Calculated properties

* reaction Ru(CH2CHCHCH2)(PhEt)* → Ru(CH2CHCHCH2)* + PhEt* on Ru(10-15) precovered with 5.9 NH per nm², 1.69 nm² cell, PhEt: ethylbenzene: optB88-vdW//rev-vdW-DF2 (remark: the same calculation in rev-vdW-DF2 missed its lab check on clean surfaces' barriers; the barrier may be far too high, as the path may not begin at the reactant's lowest pose; the layer rearranges into a higher form than its reference, and a lower one may exist; the search may have missed a lower arrangement of the layer; the clean surface's value is doubtful) ΔETS relative to the clean surface (gas-phase reference for both) 2.18 eV
* Al6Re (Cmcm), 0.2 at.% excess Al: PBEsol + dilute-defect thermodynamics (remark: the same calculation in r2SCAN missed its lab check on diffusion in compounds; a lower path may exist) Ea,eff for Re_i-mediated diffusion along [001] at 300 °C (formation + migration) 5.44 eV
* amorphous In-Zn mixed oxide with a molar In-to-Zn ratio of 1:5, O atom (bonded to 2 In and 2 Zn at 1.98 to 2.16 Å), non-defective cell, melt-quench realization 6: r2SCAN with semicore states (remark: such values missed their lab check; a learned potential made the glass) ¹⁷O C_Q 4.47 MHz
* reaction Al(iPr-amd)Cl2* → AlCl2* + iPr-amd* on Al/Cu-terminated θ-CuAl2(101), iPr-amd: N,N'-diisopropylacetamidinate: RPBE//rev-vdW-DF2 (remark: the reactant is unbound in this method, so this means little) reaction barrier measured from the adsorbed reactant 1.17 eV
* [Ga(C7H6N2)(OH)(H2O)4]²⁺ dissolved in water, octahedral, singlet, ligand bound by 1 ring N, protonated at ring N; ligand, in any protonation state: benzimidazole: B3LYP-D4/C-PCM with no outer waters O–H bond length for the most positively charged H 0.973 Å, ZPE 616.0 kJ/mol, coordination number of Ga 6
* amorphous Ga-Zn mixed oxide with a molar Ga-to-Zn ratio of 1:1, Ga atom (bonded to 4 O; 3.49 Å from the defect) at an O vacancy holding one H (charge -1; as H on metal; the missing O was bonded to 2 Ga and 1 Zn; nearest metals Ga at 1.9 Å, Zn at 2.1 Å, Ga at 2.6 Å, Zn at 3.0 Å and Zn at 3.1 Å): HSE06 on r2SCAN geometries (remark: such values missed their lab check; a learned potential made the glass; metals trap two of the electrons) quadrupole interaction constant C_Q of the ⁷¹Ga nucleus 17.4 MHz
* rutile stannic oxide (P4_2/mnm, no. 136), complex of an oxygen-site vacancy and antimony replacing tin, global-minimum configuration found for each charge state: DFT (r2SCAN) (remark: not checked against measurements) relaxation volume in charge state +1 with the Fermi level at the valence band maximum 0.9 Å3, relaxation volume at charge +1, Fermi level at the bottom of the conduction band 9.5 Å3, gradient of formation energy against tensile biaxial strain, (001) plane, charge +1, p-type limit (EF at VBM) -33 meV/%, formation energy change per unit tensile strain under [100] uniaxial stress, q = +1, EF at the valence band maximum -7 meV/%
* Ti(CH2)(CH3)(a) → Ti(CH3)(a) + CH2(a), Ti5Si3(0001), Si/Ti termination: harmonic transition-state theory on r2SCAN+rVV10//rev-vdW-DF2 (remark: the same calculation in rev-vdW-DF2 missed its lab check on barriers; run without spin, with rev-vdW-DF2's change with spin added; the program warned about an electronic state) log10 of the forward rate coefficient in s⁻¹ at 200 °C 12.4, log10 of the forward rate coefficient in s⁻¹ at 300 °C 12.5, log10 of the forward rate coefficient in s⁻¹ at 400 °C 12.6, common logarithm of the rate constant of the back reaction in s⁻¹ per site, at 300 °C and unit coverages 9.5
* wurtzite gallium(III) nitride (P6_3mc, no. 186), complex of an interstitial fluorine atom and germanium replacing gallium, q = +1, S = 1/2, approximately C1 symmetry: PBEsol on HSE06 geometries (remark: this charge is never the stable one) total net spin on fluorine atoms 0.08 electrons, total net spin on gallium atoms 0.01 electrons, total net spin on germanium atoms 0.00 electrons, total net spin on nitrogen atoms 0.91 electrons
* tetragonal perovskite PTO, bromine replacing oxygen, site 1b, first coordination shell 1 × Ti, average site–Ti distance 1.76 Å: hybrid DFT (HSE06) shortest Br–Ti separation, defect charge +1 2.50 Å, Br off-site displacement, q = +1 0.01 Å, shortest Br–Ti separation, defect charge 0 2.46 Å, Br off-site displacement, q = 0 0.03 Å
* gas-phase oxidative addition CuCp + CH3OH → CuH(CH3O)Cp: r2SCAN-D4//ωB97X-D3(BJ) (remark: the same calculation in ωB97M-V missed its lab check on transition metals' reaction enthalpies; a species has a lower, rearranged form) heat of reaction ΔH at 298 K -19.5 kJ/mol
* wurtzite zinc(II) oxide, palladium replacing zinc, charge -1, spin 1/2, about Cs symmetry, nucleus: O with 3 Zn at 1.90 to 1.95 Å and 1 Pd at 2.11 Å, 2.11 Å from the atom with the most spin, mean of 2 alike: r2SCAN on HSE06 geometries ¹⁷O quadrupole coupling constant 1.07 MHz, Voronoi spin population of the atom 0.058 electrons